First-principles data

- amorphous Al2O3 with 7.2×10¹⁴ OH/cm², reaction [C6H5FN]* + MoCl5 → Cl* + [C6H5FN]MoCl4 at a full inhibitor layer of FC6H4NH2 (bound by FC6H4NH2 + OH* → C6H5NF* + H2O; 3.6 per nm²), less one molecule per cell,, 1.11 nm² cell, gas at 10 Pa: transition-state theory on rev-vdW-DF2//r2SCAN+rVV10 (remark: not checked against measurements; from a constrained structure, not a true saddle; one patch of a glass that a learned potential made; the products lie above the transition state; the separated products may be too high; the slab has a lower form; with estimated vibrations) log10 of the net turnover frequency in s⁻¹ at 250 °C, neglecting competing reactions -3.7, log10 of the net turnover frequency in s⁻¹ at 400 °C, neglecting competing reactions -3.3, log10 of the net turnover frequency in s⁻¹ at 550 °C, neglecting competing reactions -3.1
- clean TiN (100) facet, reaction C4H7O* + H2 → butanal + H* at a full inhibitor layer of butanal (bound by butanal → C4H7O* + ½ H2; 5.6 per nm²), 1.78 nm² cell, gas at 10 Pa: transition-state theory on rev-vdW-DF2//r2SCAN+rVV10 (remark: r2SCAN+rVV10 missed its lab check on layers' densities and losses; the loss may only thin the layer) log10 of the net turnover frequency in s⁻¹ at 150 °C, neglecting competing reactions -9.9, log10 of the net turnover frequency in s⁻¹ at 250 °C, neglecting competing reactions -6.3, log10 of the net turnover frequency in s⁻¹ at 350 °C, neglecting competing reactions -4.1, log10 of the net turnover frequency in s⁻¹ at 450 °C, neglecting competing reactions -2.8
- hydroxyl-covered (-111) face of monoclinic-phase HfO2 with 2.3 singly coordinated and 2.3 bridging OH species per nm², reaction Hf(NMe2)4 → Hf(NMe2)3* + NMe2* (Hf(NMe2)4 = tetrakis(dimethylamido)hafnium) at a full inhibitor layer of (dimethylamino)trimethylsilane (bound by SiMe3(NMe2) + H* → SiC3H9* + C2H7N; 3.1 per nm²), 1.31 nm² cell: HSE06-D3(BJ)//r2SCAN+rVV10 (remark: not checked against measurements; from a constrained structure, not a true saddle) transition-state energy relative to the separated reactants 3.94 eV, ETS − EIS, with the adsorbed state as initial state (IS) 4.69 eV, change in transition-state energy on inhibition, inhibited minus uninhibited, most favourable site on each surface 6.30 eV
- bare tungsten(110), reaction Hf(OiPr)4 → Hf(OiPr)3* + OiPr* (Hf(OiPr)4 = tetraisopropoxohafnium) at a full inhibitor layer of aniline (bound by aniline → C6H6N* + ½ H2; 2.7 per nm²), less one molecule per cell,, 1.48 nm² cell: rev-vdW-DF2//r2SCAN+rVV10 (remark: not checked against measurements) adsorbed-product state energy with respect to the isolated reactants -0.98 eV
- pristine NiSi(010) in the Pnma setting, where b is the smallest lattice parameter, bis(cyclopentadienyl)ruthenium adsorbed, 1.13 nm² cell: r2SCAN+rVV10 (remark: the adsorbed molecule has a nearly broken bond; the slab has a lower form) change in surface dipole moment per simulation cell upon adsorption (positive when its positive end faces outward) 0.66 e Å, work function change upon adsorption -1.06 eV, ΔE_ZPE of adsorption -0.04 eV, harmonic-limit adsorption entropy at 250 °C, 1 bar -178 J/(mol K)
- 4H-SiC(0001) with 1 ML of OH (one atop each surface Si), reaction O-H* + HfCp(NMe2)3 → O-Hf(C5H5)(NMe2)2* + HNMe2 (HfCp(NMe2)3 = (cyclopentadienyl)tris(dimethylamido)hafnium), 0.98 nm² cell: r2SCAN+rVV10 (remark: not checked against measurements; on the hexagonally stacked one of this polytype's two terraces) energy of the separated products relative to the separated reactants -0.86 eV, overall energy change from isolated reactants to isolated products (with annealing of the surface) -0.98 eV
- bare Mo(110) versus α-cristobalite SiO2(101) with 4.9 Cl per nm², initial uptake of MoCl5 with no inhibitor, precursor at 10 Pa: transition-state theory on r2SCAN+rVV10 (no better than guessing on published processes) (remark: this method missed its lab check on sticking probabilities; first steps on ideal surfaces, not a film's selectivity; this approach missed its lab check on selectivity; uptake on Mo(110) may be too high) log10 of the uptake rate on Mo(110) over that on chlorinated cristobalite (250 °C) 15.9
- clean C54-TiSi2(001), reaction Ru(PhEt)(Et-chd) → C16H21Ru* + H* (by C-H scission, with further changes of bonds; Ru(PhEt)(Et-chd) = (1-ethyl-1,4-cyclohexadiene)(ethylbenzene)ruthenium), 1.57 nm² cell, gas at 10 Pa: transition-state theory on optB88-vdW//r2SCAN+rVV10 (remark: r2SCAN+rVV10 missed its lab check on sticking probabilities; a lower path may exist; crowded by its periodic images; other bonds change too; the adsorbed molecule has a nearly broken bond; the slab has a lower form) activation energy for reaction out of the adsorbed state from the Arrhenius equation at 250 °C 0.64 eV, log10 of the first-order rate constant for reaction of the adsorbed species, in s⁻¹, at 250 °C 5.8
- hydroxylated m-ZrO2(-111) surface (4.5 bridging OH/nm²), reaction O-H* + Zr(NMe2)4 → O-Zr(NMe2)3* + HNMe2 (Zr(NMe2)4 = tetrakis(dimethylamido)zirconium) at a full inhibitor layer of butanethiol (bound by BuSH + OH* → C4H9S* + H2O; 3.0 per nm²), less one molecule per cell,, 1.33 nm² cell: ωB97M-V//r2SCAN+rVV10 (remark: not checked against measurements; an unconfirmed saddle; other bonds change too) transition-state energy relative to the separated reactants -1.39 eV, ETS − EIS, with the adsorbed state as initial state (IS) 0.46 eV, change in transition-state energy on inhibition, inhibited minus uninhibited, most favourable site on each surface 1.31 eV
- bare Cu(111), reaction [C4H9S]* + SiH(NMe2)3 → NMe2* + [C4H9S]SiH(NMe2)2 (SiH(NMe2)3 = tris(dimethylamino)silane) at a full inhibitor layer of butanethiol (bound by BuSH → C4H9S* + ½ H2; 6.1 per nm²), less one molecule per cell,, 1.48 nm² cell, gas at 10 Pa: transition-state theory on r2SCAN+rVV10 (remark: not checked against measurements; from a constrained structure, not a true saddle; with estimated vibrations) log10 of the pre-exponential factor for the reaction from the adsorbed state in s⁻¹ at 250 °C 12.1, log10 of the first-order rate constant for reaction of the adsorbed species, in s⁻¹, at 250 °C -19.9
- a-Si3N4 slab terminated by NH2 (4.3 nm⁻²) and NH (4.3 nm⁻²), HfCl4 adsorbed on a full inhibitor layer of octylphosphonic acid (bound by OctPO3H2 + NH2* → PC8H18O3* + NH3; 4.3 per nm²), less one molecule per cell,, 1.16 nm² cell: transition-state theory on ωB97M-V//r2SCAN+rVV10 (remark: not checked against measurements; one patch of a glass that a learned potential made; the reference layer relaxed to a lower form; the slab has a lower form; with estimated vibrations) log10 of the first-order rate constant for molecular desorption in s⁻¹ at 150 °C 12.8
- bare ruthenium(0001), HfCl4 adsorbed on a full inhibitor layer of imidazole (bound by imidazole → C3H3N2* + ½ H2; 4.4 per nm²), less one molecule per cell,, 1.57 nm² cell, gas at 10 Pa: transition-state theory on r2SCAN+rVV10 (remark: not checked against measurements; with estimated vibrations) lg θeq for molecular adsorption at 250 °C, with no reactions considered 0.0
- bare cubic TaN(100), distorted, reaction Ru(chd)(CO)3 → C9H7O3Ru* + H* (by C-H scission, on the surface's metal atoms; Ru(chd)(CO)3 = tricarbonyl(1,3-cyclohexadiene)ruthenium), 1.54 nm² cell, gas at 10 Pa: transition-state theory on r2SCAN+rVV10 (remark: this method missed its lab check on sticking probabilities; a structure isn't fully relaxed; its electronic state is in doubt; other bonds change too; the ideal slab's distortion is peculiar to this cell) common logarithm of the rate coefficient for the reverse process (per second) at 250 °C 2.4
- Mo(C6H6)* on a-TiO2 (4.1 OH/nm², formed via Mo(C6H6)2 → Mo(C6H6)* + C6H6), reaction Mo(C6H6)* + H2 → MoH(C6H6)* + H* (with that H on an atom that held the fragment), 1.46 nm² cell: optB88-vdW//r2SCAN+rVV10 (remark: not checked against measurements; a lower path may exist; one patch of a glass that a learned potential made; the precursor's own reaction is doubtful; the reference surface relaxed to a lower form) transition-state energy relative to the separated reactants 1.21 eV
- Si0.5Ge0.5(100) with Si–Ge dimers each carrying OH on the Si and H on the Ge, the OH alternating sides along the row, reaction Ge-H* + Ru(EtCp)2 → Ge-Ru(EtCp)* + EtCpH (Ru(EtCp)2 = bis(ethylcyclopentadienyl)ruthenium), 1.22 nm² cell, gas at 10 Pa: transition-state theory on HSE06-D3(BJ)//r2SCAN+rVV10 (remark: not checked against measurements; one random arrangement of the alloy) activation energy from the local Arrhenius slope for gaseous product desorption at 250 °C 1.62 eV, log10 of the desorption rate constant of the gaseous product in s⁻¹ at 250 °C 3.8
- Si(100)-(2×1), with one H on each dimer atom, carrying the product of Si-H* + MoO2Cl2 → Si-MoO2Cl* + HCl (with one of its O inserted into a bond of the surface), H2 adsorbed, 1.18 nm² cell: optB88-vdW//r2SCAN+rVV10 (remark: not checked against measurements; a structure isn't fully relaxed; the precursor's own reaction is doubtful) adsorption energy of the intact molecule, negative when bound -0.16 eV
- bare iridium(111), reaction C4H9S* → C4H8 + SH* at a full inhibitor layer of butanethiol (bound by BuSH → C4H9S* + ½ H2; 5.7 per nm²), 1.59 nm² cell: RPBE//r2SCAN+rVV10 (remark: r2SCAN+rVV10 missed its lab check on layers' densities and losses) ΔEr (products adsorbed on the surface) 0.40 eV, energy change of reaction, with the gaseous product released from the surface -0.17 eV, energy of desorption of the volatile product -0.57 eV
- amorphous WO3 with 4.1 OH per nm² (a model of tungsten's native oxide), carrying the product of O-H* + Ru(cymene)(chd) → O-Ru(chd)(cymene·H)*, reaction Ru(chd)(cymene·H)* + H2 → RuH(chd)* + cymene·H2 (with further changes of bonds), 1.46 nm² cell, gas at 10 Pa: transition-state theory on rev-vdW-DF2//r2SCAN+rVV10 (remark: not checked against measurements; a lower path may exist; one patch of a glass that a learned potential made; other bonds change too) common logarithm of the rate coefficient for the reverse process (per second) at 250 °C 4.2
- amorphous SiO2 with 4.1×10¹⁴ OH/cm², reaction Mo(CO)6 → Mo(CO)5* + CO at a full inhibitor layer of (dimethylamino)dimethyl(octyl)silane (bound by SiMe2(nOct)(NMe2) + H* → SiC10H23* + C2H7N; 2.8 per nm²), 1.45 nm² cell, gas at 10 Pa: transition-state theory on optB88-vdW//r2SCAN+rVV10 (remark: not checked against measurements; a higher saddle may lie on the way; an unconfirmed saddle; one patch of a glass that a learned potential made; the slab has a lower form; with estimated vibrations) activation energy for reaction out of the adsorbed state from the Arrhenius equation at 250 °C 2.91 eV, log10 of the first-order rate constant for reaction of the adsorbed species, in s⁻¹, at 250 °C -15.9, common logarithm of the rate coefficient for the reverse process (per second) at 250 °C 11.2, decadic logarithm of the reaction probability per incident molecule at 250 °C -24.0
- bare cobalt(0001), reaction [C3H9O3Si]* + HfCl4 → Cl* + [C3H9O3Si]HfCl3* at a full inhibitor layer of trimethoxy(propyl)silane (bound by Si(nPr)(OMe)3 → SiC6H15O3* + ½ H2; 1.4 per nm²), less one molecule per cell,, 1.47 nm² cell: optB88-vdW//r2SCAN+rVV10 (remark: not checked against measurements) adsorbed-product state energy with respect to the isolated reactants -2.58 eV
- bare rhodium(111), reaction HfCl4 → HfCl3* + Cl* at a full inhibitor layer of butanethiol (bound by BuSH → C4H9S* + ½ H2; 7.0 per nm²), less one molecule per cell,, 0.99 nm² cell: optB88-vdW//r2SCAN+rVV10 (remark: not checked against measurements; its electronic state is in doubt; r2SCAN+rVV10's magnetism here may be an artefact; the inhibitors move aside, over an unknown barrier; the reference layer relaxed to a lower form; the top may be a constrained point on the way into the layer) transition-state energy relative to the separated reactants 2.95 eV, change in transition-state energy on inhibition, inhibited minus uninhibited, most favourable site on each surface 4.85 eV
- a-MoO3 with 4.1 OH/nm² (Mo native oxide model), reaction O-H* + MoCl5 → O-MoCl4* + HCl at a full inhibitor layer of bis(dimethylamino)dimethylsilane (bound by SiMe2(NMe2)2 + H* → SiC4H12N* + C2H7N; 2.0 per nm²), 1.46 nm² cell: HSE06-D3(BJ)//r2SCAN+rVV10 (remark: not checked against measurements; a structure isn't fully relaxed; from a constrained structure, not a true saddle; its electronic state is in doubt; one patch of a glass that a learned potential made) ETS − EIS, with the adsorbed state as initial state (IS) 0.69 eV
- bare molybdenum(110), reaction [C8H17O3P]H* + MoCl5 → [C8H17O3P]MoCl4* + HCl at a full inhibitor layer of octylphosphonic acid (bound by OctPO3H2 → PC8H18O3* + ½ H2; 5.9 per nm²), less one molecule per cell,, 1.54 nm² cell, gas at 10 Pa: transition-state theory on r2SCAN+rVV10 (remark: not checked against measurements; a higher saddle may lie on the way; each molecule is taken to wait as the bound ion; from a constrained structure, not a true saddle; the reference layer relaxed to a lower form; with estimated vibrations) decadic logarithm of the reaction probability per incident molecule at 400 °C -2.4
- La2O3(0001) (hexagonal, hydroxylated, 10.0 OH/nm²), reaction O-H* + Hf(NMe2)4 → O-Hf(NMe2)3* + HNMe2 (Hf(NMe2)4 = tetrakis(dimethylamido)hafnium) at a full inhibitor layer of aniline (bound by aniline + OH* → C6H6N* + H2O; 3.3 per nm²), less one molecule per cell,, 1.20 nm² cell, gas at 10 Pa: transition-state theory on rev-vdW-DF2//r2SCAN+rVV10 (remark: not checked against measurements; the slab has a lower form; the surface has many forms, and lower ones may exist; with estimated vibrations) log10 of the net turnover frequency in s⁻¹ at 150 °C, neglecting competing reactions -12.0, log10 of the net turnover frequency in s⁻¹ at 250 °C, neglecting competing reactions -10.8, log10 of the net turnover frequency in s⁻¹ at 350 °C, neglecting competing reactions -10.1